DFT results

| compound | symmetry | system | theory | remark | result | expt. |
|---|---|---|---|---|---|---|
| BiSbSeTe2 | P2/m | - | MS2 | doubtful: it includes the strain energy of another functional's geometry | enthalpy of formation -0.22 eV per atom | - |
| Pd4GeSi | P-6 | Zn substituting for Ge (site 3 of 3), 1 in 6 | GGA-PBE | - | a-axis length 6.656 Å; lattice parameter c 6.990 Å; average distance from the dopant site to its 9 nearest neighbors 2.645 Å; ΔV/V (per-atom volumes) -0.034 % | - |
| Ti4NbRu5 | P4/m | - | GGA-PBEsol | - | D(E) averaged from about 0.4 eV below to about 0.4 eV above EF 0.434 states/eV per atom | - |
| Cu3Al | Pmmn | (100) surface, 6.3 Å film | r²SCAN | - | work function Φ 4.83 eV | - |
| fluorite-type LuH2 | Fm-3m | - | r²SCAN+rVV10 | - | D(E) averaged from about 0.4 eV below to about 0.4 eV above EF 0.181 states/eV per atom | - |
| Sc2In2GaN5 | Cm | neutral nitrogen interstitial (N_{i}), calculated in a cell of 30 atoms | HSEsol | - | calculated largest energy gap near the Fermi level 1.590 eV; calculated gap between the highest occupied and lowest unoccupied levels 1.590 eV; total magnetic moment per cell 1 μB; maximum site-projected spin moment 0.201 μB | - |
| WS2 | - | nanosheet | HSE06 | - | calculated Eg 2.45 eV | - |
| In6TeS5 | - | nanosheet | LDA | doubtful: it includes the strain energy of another functional's geometry | enthalpy of mixing from the two-dimensional end members InTe and InS of the same structure type 7.491 meV atom⁻¹ | - |
| GeSi2N4 | P21/m | neutral nitrogen interstitial (N_{i}), calculated in a cell of 28 atoms | GGA-PBEsol | - | largest displacement magnitude among host-lattice atoms 0.156 Å | - |
| MgZnO2 | R-3m | - | LDA | - | calculated Eg 2.33 eV | Mg0.5Zn0.5O (alloy): band gap = 4.5 eV (film) |
| Pt6STe5 | Cm | - | GGA-PBE | - | calculated Eg 0.00 eV | - |
| (001)-oriented Fe surface | Fm-3m | 9.1 Å thick | GGA-PBEsol | doubtful | surface energy γ 2.95 J m-2 | Fe (phase not stated): mean surface energy = 2.1 J/m² (generally measured just below melting point) |